DFT results

* Ag3Cu (space group P4/nmm): SevenNet-0 (machine-learned potential) E_f 0.03 eV/atom